First-principles data

| Crystal | Case | Functional | d(Br–Zn) for the 3 closest Zn atoms [Å] | Stretching force constant between bromine and each of its 3 nearest zinc atoms [eV/Å²] | Interatomic distance r(Br–Zn) to the 4th closest Zn atom [Å] | Spring constant along the line from bromine to the 4th closest zinc atom [eV/Å²] |
|---|---|---|---|---|---|---|
| ZnO | Br(O), charge state +1 | PBEsol | 2.42 | 4.1 | 2.48 | 3.1 |